Calculated properties

| compound | case | theory | remark | result |
|---|---|---|---|---|
| hydroxylated anatase TiO₂(001) at a terminal OH coverage of 4.7 nm⁻² | Ti atom (in C4H11O3Ti; bonded to 3 O, and to 2 O of the surface) of the adsorbed product of the step O-Ti(OEt)3* + H2O → O-Ti(OH)(OEt)2* + EtOH (earlier: Ti(OEt)4 monomer binds at O-H and loses OEt as EtOH), adsorption density 0.78 nm⁻² | r2SCAN ΔSCF on r2SCAN+rVV10 geometries | not checked against measurements; the real surface's full reconstruction is left out; the product may have lower forms; less sure for a transition metal in a compound | core-level Ti 2p3/2 binding-energy shift (relative to Ti bonded to 4 O in gaseous Ti(OEt)4) 0.38 eV; initial-state part of the Ti 2p3/2 shift (relative to Ti bonded to 4 O in gaseous Ti(OEt)4) 1.53 eV; final-state (screening) part of the Ti 2p3/2 shift (relative to Ti bonded to 4 O in gaseous Ti(OEt)4) -1.15 eV |
| clean CoSi₂(111) surface with Si–Co–Si trilayer termination | Ti atom (in Br3Ti; bonded to 3 Br, and to 4 Si and 3 Co of the surface) of reacted TiBr4 (split into Br3Ti (on Co and Si) and Br (on Co and Si)), adsorption density 0.91 nm⁻² | RPBE ΔSCF on r2SCAN+rVV10 geometries | not checked against measurements; other products may be lower; less sure for a transition metal in a compound | Ti 2p3/2 BE shift from Ti with 4 bonded Br neighbors in TiBr₄ vapor (WF of the adsorbate-free surface added) -4.03 eV |
| α-cristobalite SiO2(101) with 4.9 single silanols per nm² | Ti atom (in C12H21O5Ti; bonded to 2 O and 3 C, and to O of the surface) of the adsorbed product of the step O-Ti(C5Me5)(OMe)2* + O3 → O-Ti(OMe)2(C5Me5O3)* (earlier: Ti(C5Me5)(OMe)3 binds at O-H and loses OMe as MeOH), coverage 0.61 per nm² | r2SCAN ΔSCF on r2SCAN+rVV10 geometries | not checked against measurements; the product may have lower forms; less sure for a transition metal in a compound | core-level Ti 2p3/2 binding-energy shift (relative to Ti bonded to 3 O and 5 C in gaseous Ti(C5Me5)(OMe)3) 0.90 eV; initial-state part of the Ti 2p3/2 shift (relative to Ti bonded to 3 O and 5 C in gaseous Ti(C5Me5)(OMe)3) 1.51 eV; final-state (screening) part of the Ti 2p3/2 shift (relative to Ti bonded to 3 O and 5 C in gaseous Ti(C5Me5)(OMe)3) -0.61 eV |
| clean C54 TiSi₂(001) surface | surface Ti atom (bonded to 8 Si, and to Al of the adsorbate; level with the adsorbate-free surface's top heavy atom) beside reacted AlHMe2 (split into C2H6Al (on Si and Ti) and H (on Si and Ti)), adsorption density 0.64 nm⁻² | RPBE ΔSCF on r2SCAN+rVV10 geometries | its lab check passed, but had no case like this; the thin slab distorts; the surface is metastable, as it has a lower form; other products may be lower | ΔBE(Ti 2p3/2) vs. the substrate peak 0.55 eV |
| bare, unpassivated (110) InP | Ti atom (in C6H18N3Ti; bonded to 3 N, and to P of the surface) of the adsorbed product of the step Ti(NMe2)4 → Ti(NMe2)3* + NMe2*, adsorption density 0.68 nm⁻² | PBEsol ΔSCF on r2SCAN+rVV10 geometries | not checked against measurements; the product may have lower forms; less sure, as electrons probably drifted into a level that the hole pulls down; less sure for a transition metal in a compound | core-level Ti 2p3/2 binding-energy shift (relative to Ti bonded to 4 N in gaseous Ti(NMe2)4) 0.21 eV |
| pristine Ru(0001) | Ti atom (bonded to 4 I, and to Ru of the surface) of intact adsorbed TiI4, adsorption density 0.99 nm⁻² | r2SCAN ΔSCF on r2SCAN+rVV10 geometries | not checked against measurements; partly dissociated, with a bond stretched by over 18%; at best metastable, as a reacted form is lower; less sure for a transition metal in a compound | core-level Ti 2p3/2 binding-energy shift (relative to Ti bonded to 4 I in gaseous titanium tetraiodide, after adding the adsorbate-free surface's work function) -3.79 eV; initial-state part of the Ti 2p3/2 shift (relative to Ti bonded to 4 I in gaseous titanium tetraiodide, after adding the adsorbate-free surface's work function) -1.12 eV; final-state (screening) part of the Ti 2p3/2 shift (relative to Ti bonded to 4 I in gaseous titanium tetraiodide, after adding the adsorbate-free surface's work function) -2.67 eV |
| pristine Ta(110) | Ti atom (in C6H18N3Ti; bonded to 3 N, and to Ta of the surface) of the adsorbed product of the step Ti(NMe2)4 → Ti(NMe2)3* + NMe2*, adsorption density 0.81 nm⁻² | PBEsol ΔSCF on r2SCAN+rVV10 geometries | not checked against measurements; the product may have lower forms; less sure for a transition metal in a compound | core-level Ti 2p3/2 binding-energy shift (relative to Ti bonded to 4 N in gaseous Ti(NMe2)4, after adding the adsorbate-free surface's work function) -1.10 eV |
| bare TiN(100) | surface Ti atom (bonded to 5 N, and to O of the adsorbate; 0.2 Å above the adsorbate-free surface's top heavy atom) beside the adsorbed product of the step MeOH → OMe* + H* (MeOH dissociates at a bond to H), coverage 0.86 per nm² | RPBE ΔSCF on r2SCAN+rVV10 geometries | its lab check passed, but had no case like this; the program warned about the relaxation's electronic state; the product may have lower forms | ΔBE(Ti 2p3/2) vs. the substrate peak 0.77 eV |
| AlN(10-10) surface with every topmost Al capped by one OH and every topmost N by one H | Ti atom (bonded to 4 Cl, and to 2 O of the surface) of intact adsorbed TiCl4, adsorption density 1.08 nm⁻² | PBEsol ΔSCF on r2SCAN+rVV10 geometries | not checked against measurements; the surface is metastable, as it has a lower form; less sure, as electrons probably drifted into a level that the hole pulls down; less sure for a transition metal in a compound | Ti 2p3/2 XPS peak shift in binding energy, referenced to Ti with 4 bonded Cl neighbours in TiCl₄ vapour -1.94 eV |
| bare Ni(111) | Ti atom (in C6H18N3Ti; bonded to 3 N, and to 2 Ni of the surface) of the adsorbed product of the step Ti(NMe2)4 → Ti(NMe2)3* + NMe2*, coverage 1.20 per nm² | RPBE ΔSCF on r2SCAN+rVV10 geometries | not checked against measurements; the product may have lower forms; less sure for a transition metal in a compound | core-level Ti 2p3/2 binding-energy shift (relative to Ti bonded to 4 N in gaseous Ti(NMe2)4, after adding the adsorbate-free surface's work function) -0.65 eV |
| bare W(110) | Ti atom (in Br2Ti; bonded to 2 Br, and to 4 W of the surface) of reacted TiBr4 (split into Br2Ti (on W) and 2 × Br (on W)), coverage 0.88 per nm² | RPBE ΔSCF on r2SCAN+rVV10 geometries | not checked against measurements; other products may be lower; less sure for a transition metal in a compound | Ti 2p3/2 BE shift from Ti with 4 bonded Br neighbors in TiBr₄ vapor (WF of the adsorbate-free surface added) -4.91 eV |